Calculated properties

PdCuBe$_2$ [Fm$\bar{3}$m] / r2SCAN / magnetization M 0.00 μ_B/atom
K$_4$HfTe$_4$ [Pnma] / r2SCAN+rVV10 / magnetization M 0.00 μ_B/atom
CaAuSCl [Cmme] / r2SCAN+rVV10 / magnetization M 0.00 μ_B/atom
MgRh$_4$Ir$_4$ [P$\bar{3}$m1] / r2SCAN / magnetization M 0.00 μ_B/atom
Y2Mg2In [I4/mmm] / r2SCAN / magnetization M 0.00 μ_B/atom
Sb$_2$TeSe$_2$ [P3m1] / rev-vdW-DF2 / magnetization M 0.00 μ_B/atom
NaLaGeS$_4$ [P2$_1$/m] / r2SCAN / magnetization M 0.00 μ_B/atom
YNiSi$_3$ [Cmmm] / r2SCAN+rVV10 / magnetization M 0.00 μ_B/atom
Tl2Te3 [Cc] / r2SCAN+rVV10 / magnetization M 0.00 μ_B/atom
Zr$_3$C$_2$ [C2/m] / r2SCAN / magnetization M 0.00 μ_B/atom
KGeBr$_3$ [Cc] / r2SCAN+rVV10 / magnetization M 0.00 μ_B/atom
KAg$_5$Se [P4/nmm] / r2SCAN+rVV10 / magnetization M 0.00 μ_B/atom